At the r2SCAN level, Y$_6$Ag$_4$AlGa (C2/m) shows a mean nearest-neighbour (NN) distance of aluminum for a coordination number of 14 of 3.321 angstrom and a mean nearest-neighbour (NN) distance of gallium for a coordination number of 14 of 3.332 angstrom. At the r2SCAN level, Re3Fe3AlGa (Fmmm) shows a mean nearest-neighbour (NN) distance of aluminum for a coordination number of 14 of 2.772 angstrom.